Calculated properties

formula & symmetry & case & method & WF [eV] \\
\hline
AlWB(150) surface & #63 & - & DFT (PBEsol) & 4.6 \\
Tb2Fe3Al & P63/mmc & (11-22) surface & DFT (r2SCAN) & 3.4 \\
Zn4Pt(321) surface & #229 & - & DFT (r2SCAN) & 4.2 \\
Y6Al2BC & Fm-3m & (311) surface & DFT (r2SCAN) & 3.2 \\
MoV2(213) surface & #139 & - & DFT (r2SCAN) & 4.0 \\
GaCd2Mg5(101) surface & #140 & - & DFT (r2SCAN) & 3.8 \\
ZrRu2 & P63/mmc & (10-11) surface & DFT (r2SCAN) & 3.7 \\
Ca3AgSn3 & C2/m & (113) surface & DFT (r2SCAN) & 3.8 \\